At the optB88-vdW on rev-vdW-DF2 geometries level, an ordered monolayer of the phosphonic acid C8H19O3P (R-PO(OH)2 → RPO3H* + ½ H2, R = octyl) on uncoated TiN(100) substrate (3.2 molecules per nm², 2 per cell) (remark: not checked against measurements) shows an energy change per molecule on reaction of the gas with the uncoated surface (negative if energy is released) of -4.02 eV.

According to HSE06, interstitial C in YAl3N4 (space group Cm) (an ordered alloy) has a r$_{min}$(C–N), charge state q = +4 of 1.21 Å, a r$_{min}$(C–N), charge state q = +2 of 1.33 Å, a r$_{min}$(C–N), charge state q = +1 of 1.23 Å, a r$_{min}$(C–N), charge state q = 0 of 1.32 Å, a r$_{min}$(C–N), charge state q = -1 of 1.40 Å and a r$_{min}$(C–N), charge state q = -2 of 1.51 Å.

At the ωB97M-V//PBE0-D3(BJ) level, the gas-phase reaction ScCp2(OH) → ScCp2 + OH (remark: not checked against measurements) shows a BDE_298 of 481.0 kJ/mol, a ΔG$_r$ at 298 K and 1 bar of 435 kJ/mol, a ΔG$_r$ at 500 K and 1 bar of 405 kJ/mol and a ΔG$_r$ at 700 K and 1 bar of 375 kJ/mol.

At the r2SCAN+rVV10 level, the reaction H(surface) + 1/2 F2(g) → F(surface) + 1/2 H2(g) on silicon (111), monolayer hydrogen-terminated (one H per top Si atom), after 7.8 H per nm² are replaced by fluorine (1.15 nm² cell) (remark: this method missed its lab check on metals) shows a mean energy change of the reaction on going from zero to this coverage of -3.79 eV.